At the HSE06 on r²SCAN geometries level, a Ga atom (bonded to 4 O; 3.31 Å from the defect) at an O vacancy (charge 0; the missing O was bonded to 2 In and 1 Ga; nearest metals Ga at 1.6 Å, In at 1.8 Å, In at 2.4 Å, Ga at 3.3 Å and Zn at 3.4 Å) in amorphous InGaZnO4 (cooled at 3 K/ps) (remark: such values missed their lab check; a learned potential made the glass) shows a quadrupole interaction constant C_Q of the ⁷¹Ga nucleus of -18.4 MHz.
According to r²SCAN-D4//ωB97X-D3(BJ), the gas-phase dissociative ionization e⁻ + Co(EtCp)2 → Co(EtCp) + EtCp⁺ + 2 e⁻ (remark: not checked against measurements; a ground state's spin is unsure) has a 0 K thermochemical threshold energy of 11.81 eV.
At the LAK on r²SCAN geometries level, an O atom (bonded to 1 In and 3 Zn; 2.33 Å from the defect) at interstitial H (charge -1; as H on metal; nearest metals Zn at 1.6 Å, Zn at 1.7 Å, Zn at 2.7 Å, Zn at 2.8 Å and In at 2.8 Å) in amorphous ternary oxide containing indium and zinc in a mole ratio of 1 to 5 (remark: such values missed their lab check; a learned potential made the glass; usually not the lowest form at this charge) shows a ¹⁷O quadrupole coupling C_Q (eQV_zz/h) of -2.57 MHz.
At the r²SCAN+rVV10 level, the etch step CHF3(g) → CF2 (near the surface, with no covalent bond to it) + F (on 1 Ga) + H (on 1 N) (CHF3 breaking its C-F bond) on bare (10-10) surface of GaN (0.99 nm² slab model) shows a zero-point vibrational energy (ZPVE) correction to the barrier height from the adsorbed state of -0.19 eV, a zero-point correction to the barrier measured from the separated reactants of -0.17 eV, a zero-point contribution to the adsorption energy of the reactant of 0.02 eV and a vibrational zero-point correction to the product energy with respect to the infinitely separated reactants of -0.08 eV.